Calculations on ZnCdGaAl3O8 (space group R3m) with r²SCAN yield a direction-averaged hole mass m_h (harmonic mean) of 1.090 mₑ.